Calculated properties

Calculations on the second intermediate in the aqueous cleavage of the Ge-Si bond of Ge(SiH3)2(OH)-SiH3 (a cluster model of SiGe) by water (helped by NH3) (3 further explicit waters, etchant at 1 mol/L, associative path; at this point: with the bond broken and a new group on the center) with B3LYP-D4/C-PCM yield a Ge–Si_LG distance (LG: leaving group) of 4.255 Å.